Simulation summary

B2GP-PLYP-D3(BJ)//ωB97X-D3(BJ) predicts that the gas-phase dissociative electron attachment e⁻ + SbH2(OEt) → SbH2 + OEt⁻ (remark: not checked against measurements) has a thermochemical threshold energy at 0 K of 1.15 eV.

rev-vdW-DF2//r2SCAN+rVV10 gives the reaction EtSH → SEt* + H* (dissociative adsorption) on clean W(110) (lateral cell area of 1.13 nm²) (remark: not checked against measurements) an adsorption energy before reaction (negative if bound) of -1.74 eV and a reaction energy (from the separated reactants to the product) of -3.26 eV.

HSE06 ΔSCF on r2SCAN+rVV10 geometries gives an O atom (in C6H20HfN3O3Zr; bonded to H, Hf and Zr) of the adsorbed product of the step Hf-O-H* + Zr(NMe2)4 → Hf-O-Zr(NMe2)3* + HNMe2 (earlier: HfCl4 binds at O-H and loses Cl as HCl, then H2O replaces the grafted group's Cl with OH, releasing HCl (three times)) on OH-terminated α-cristobalite SiO₂(101) bearing 4.9 single Si–OH groups per square nanometer (surface concentration Γ = 0.61 nm⁻²) (remark: not checked against measurements; the product may have lower forms) a core-level O 1s binding-energy shift (relative to O bonded to 2 H in gaseous H2O) of -2.16 eV.

ωB97M-V//ωB97X-D3(BJ) gives the gas-phase dissociative ionization e⁻ + IrCp(CO) → Ir(CO) + Cp⁺ + 2 e⁻ (remark: not checked against measurements; a ground state's spin is unsure) a thermochemical threshold energy at 0 K of 11.49 eV.

LC-ωPBE-D3(BJ)/SMD//B3LYP-D4 predicts that the aqueous cleavage of the Si-O bond of Si(CH=CH2)(OH)2-OSiH3 (a cluster model of a low-k film or a silane's monolayer) by HF (3 extra explicit H2O, [etchant] = 1 M, associative pathway) (remark: this method missed its lab check; in ωB97M-V/SMD it lies below a neighboring minimum, so is no barrier from that side) has a Gibbs energy of the second transition state relative to the separated reactants (H transfer, 25 °C) of 45.7 kJ/mol and a Gibbs energy of the third transition state relative to the separated reactants (Si-O breaks, 25 °C) of 44.1 kJ/mol.

PBE0-D3(BJ) predicts that gaseous WCl6 has a dipole moment of 0.01 D, a HOMO energy of -9.13 eV, a calculated HOMO-LUMO gap of 4.00 eV, a zero-point energy of 21.4 kJ/mol, a standard entropy at 298 K of 414 J/(mol K) and a harmonic wavenumber of the strongest infrared band of 376 cm-1.

r2SCAN-D4/SMD//B3LYP-D4 gives aq. HO₂⁻ oxidation of GeH(SiH₃)F-SiH₃ (Ge-Si bond, cluster model for SiGe) (alternative path (not the lowest found) via multi-step oxidation, 3 extra explicit waters, 1 M etchant) (remark: this method missed its lab check; ωB97M-V's barriers for Ge and SiGe are far above those from measured etch rates) a Gibbs energy barrier at 25 °C (largest rise from the reactants or any minimum reached first) of 32.0 kJ/mol.

RPBE//rev-vdW-DF2 predicts that CCHCHCO(ads) → CCCHCO(ads) + H(ads) on the Mo(110) surface has an activation barrier from the adsorbed reactant of 1.17 eV.